At the r²SCAN level, Ti3AlB4 (P63/mmc) shows a magnetic moment of 0.00 μB per atom.

According to r²SCAN+rVV10, the orthorhombic H2SiCO(013) surface (I2_12_12_1, No. 24) (remark: may be polar) has a surface energy of 1.82 J/m².

According to r²SCAN+U, CaCr2O4 (Pnma) has a rigidity modulus of 115 GPa and a Young's modulus (Y) of 288 GPa.

According to r²SCAN, monoclinic Ba2WO2N2 (C2/m, No. 12) has an atomic volume of 18.8 Å³ per atom.

According to r²SCAN+D4, rhombohedral Ta4TeSe4S3 (R3m, No. 160) has a crystal density of 7.69 g/cm3, an E_compound − E_competing phases of 31 meV per atom and a N(E_F) of 0.47 per eV per atom.

At the r²SCAN level, the (120) surface of MnCo4Al5 (P4/m) shows a work function φ of 4.40 eV.

According to r²SCAN, tetragonal YNi15Sb4 (P4/m, No. 83) has a crystal density of 9.43 g/cm3, an E_compound − E_competing phases of 115 meV per atom, a cohesive energy per atom of 4.31 eV/atom and a N(E_F) of 0.63 per eV per atom.

At the r²SCAN level, rhombohedral Hg2Nb9N8 (R3m, No. 160) shows a ΔH_f of -1.07 eV/atom.